Simulation summary

W₃La₄N₁₀ (I4/mmm, No. 139) / r2SCAN meta-GGA / volume: 13 Å³/atom
Ba2CeUAs4 (P2/m) / r²SCAN+rVV10 / formation energy per atom: -1.4 eV per atom
ordered Hg₀.₅Zn₀.₅CrO₄ (P3̄m1, No. 164) / r²SCAN shifted to the HSE06 gap / optical absorption edge at 1 μm⁻¹ (direct transitions only): 3.34 eV / theoretical absorption edge offset above E_g: 0.24 eV / optical absorption edge at 10 μm⁻¹ (direct transitions only): 3.47 eV / direct-transition absorption coefficient α(589 nm): 0.00 per μm / ideal solar cell efficiency for a 0.5 μm thick absorber with direct absorption only: 1.9 %
W₅V₄ (C2/m, No. 12) / r2SCAN meta-GGA / electronic density of states N(E_F) with SO coupling: 0.67 per eV per atom / E_coh with spin-orbit coupling: 6.36 eV per atom